[MACE-MPA-0 (machine-learned potential)] Cd2 Mg1 S6 Zn3 in P31m, trigonal: ΔHf = -0.8 eV atom⁻¹
[HSE06] cubic dicalcium stannide (remark: doubtful: it includes the strain energy of another functional's geometry): ΔHf = -0.7 eV atom⁻¹
[LDA] Au1 Si1 Y1 in P-6m2, hexagonal (remark: doubtful: it includes the strain energy of another functional's geometry): ΔHf = -0.9 eV atom⁻¹
[HSE06] Co3Ni in Pmmn (remark: doubtful: it includes the strain energy of another functional's geometry): ΔHf = 0.0 eV atom⁻¹
[rev-vdW-DF2] Pd1 Pt3 Se8 in R-3m, rhombohedral, 2D slab, 1 layer: ΔHf = -0.2 eV atom⁻¹
[PBEsol] Cu1 Ga1 Zr4 in P4/mcc, tetragonal: ΔHf = -0.3 eV atom⁻¹
[r²SCAN+D3(BJ)] HRhS2 in Pmn21, sheet, 1 layer: ΔHf = -0.4 eV atom⁻¹
[r²SCAN+D3(BJ)] Al1 Ga2 Se3 in P-1, triclinic: ΔHf = -0.7 eV atom⁻¹
[optB88-vdW] Hf2 Pt1 Se4 Te2 in Cm, monoclinic (remark: doubtful: it includes the strain energy of another functional's geometry): ΔHf = -0.9 eV atom⁻¹
[PET-OMat-S (machine-learned potential)] Bi3 In8 P5 in C2, monoclinic: ΔHf = 0.0 eV atom⁻¹
[r2SCAN] Al2 Lu5 Ru4 Sc1 in I4/mmm, tetragonal: ΔHf = -0.5 eV atom⁻¹
[LAK] Al1 In3 Sc1 Te6 Y1 in C2, monoclinic (remark: doubtful: it includes the strain energy of another functional's geometry): ΔHf = -0.7 eV atom⁻¹
[HSE06] As1 Ba4 P1 in P4/mmm, tetragonal (remark: doubtful: it includes the strain energy of another functional's geometry): ΔHf = -1.0 eV atom⁻¹
[r²SCAN+SOC] In2 Ta1 Ti3 in P4/mmm, tetragonal: ΔHf = -0.2 eV atom⁻¹
[PBEsol] Au1 Br4 Cl2 Cu1 Rb2 in I4/mmm, tetragonal: ΔHf = -1.1 eV atom⁻¹
[HSE06] Pd3 Se4 Tl2 in Fmmm, orthorhombic: ΔHf = -0.5 eV atom⁻¹